Computed values

We ran PET-MAD-S 1.6 (machine-learned potential) on LuSc3Nb4Si4 (space group I4mm) and found that its highest zone-centre vibration of the computed cell is 317.8 cm⁻¹. We ran PBEsol on CsCaInBr6 (11-20) (space group P312, no. 149) (7.2 Å film) and found that its electron affinity is 4.3 eV. We ran EV93 on SrIrO4 (space group C2/c) and found that its calculated band gap is 0.0 eV. We ran PET-OMat-S (machine-learned potential) on Mg5Rh6Te (space group Cmmm, no. 65) and found that its formation energy is -0.5 eV/atom. When BaSrIn (space group F-43m) is calculated with r2SCAN, the density of states within about 0.2 eV of the Fermi level is 1.336 states/eV per atom and the mean Fermi velocity is 2.149 10⁵ m/s. When a neutral vacancy on the aluminum sublattice in La2AlSi (space group Pmc21, no. 26) (32-atom cell) is calculated with HSE06, the density of states within about 0.4 eV of the Fermi level is 0.751 states/eV per atom. We ran PBEsol on Cd3Hg2ZnSbSe5 (space group P1, no. 1) (close pair) and found that its calculated widest gap near the Fermi level is 0.245 eV and its calculated gap between filled and empty levels is 0.245 eV. We ran rev-vdW-DF2 on a (111) film of Rh3Ga (about 13 Å thick, with In for the outermost Ga) and found that its work function is 5.0 eV. We ran r2SCAN on ordered CoGa0.8Al0.2 (101) (space group P4/mmm, no. 123) (5.6 Å film) (remark: doubtful) and found that its surface energy is 2.1 J/m2. We ran r2SCAN on a tungsten-on-niobium substitution (site 2 of 2) in HfNb2Mo3N6 (space group P312, no. 149) (1 in 6) and found that its substitution energy is 1.8 eV. We ran r2SCAN+rVV10 on a neutral W-on-Se antisite (site 4 of 7) in W3MoSSe7 (space group Pm) (24-atom cell) and found that its mean outward shift of the defect site's first shell of neighbours is -0.058 Å and its largest shift of a host atom is 0.102 Å. We ran PBEsol on Mg4La2PtAg (010) (space group Amm2, no. 38) (4.4 Å film) and found that its surface energy is 1.0 J/m2. When Cl substituting for S (site 10 of 10) in Ta3S5 (space group P1) (5% Cl) is calculated with LDA, the calculated gap between filled and empty levels is 0.000 eV. When a tungsten-on-niobium substitution in Cr3Si-type Nb3Rh (8.33% W) is calculated with optB88-vdW, the density of states within about 0.4 eV of the Fermi level is 0.971 states/eV per atom. We ran PBEsol on La5NS4 (space group I4/mmm, no. 139) and found that its volume is 23 Å³/atom. When an arsenic-on-nitrogen substitution in rock-salt hafnium mononitride (space group Fm-3m, no. 225) (1 in 27) is calculated with r2SCAN, the density of states within about 0.4 eV of the Fermi level is 0.291 states/eV per atom.